DFT results

| compound | space group | case | method | remark | average volume per atom [Å³/atom] |
|---|---|---|---|---|---|
| Li$_2$FCl | P4/mmm | - | PBE+D3(BJ) | - | 13 |
| MnSbTe$_3$ | C2/m | - | rev-vdW-DF2 | - | 29 |
| LiBiO3 | R-3c | - | MACE-MPA-0 (machine-learned potential) | - | 12 |
| Hf$_5$TiN$_6$ | P4/mmm | uniaxial strain ∥ [100]: -1% | DFT-PBEsol | - | 11 |
| Si$_2$CGe | Cm | uniaxial strain ∥ [100]: -1.2% | DFT-PBEsol | - | 15 |
| BiRu$_2$AsO$_6$ | R3 | pressure: 3 GPa | DFT-PBEsol | - | 11 |
| LaIr$_3$Ge$_2$ | P6/mmm | - | optB86b-vdW | - | 18 |
| Ca$_2$TiMnO$_6$ | P4/mmm | - | DFT (LDA) | not the ground state | 11 |
| Cu3PAs | Pmm2 | - | DFT-PBEsol | - | 16 |
| CuCo$_2$Pd | P4mm | - | SevenNet-0 (machine-learned potential) | - | 12 |
| NbMoN$_2$ | P6$_3$/mmc | - | PET-OMAD-S (machine-learned potential) | - | 10 |
| NaCaP | P-62m | - | PET-OMAD-S+D3(BJ) (machine-learned potential) | - | 21 |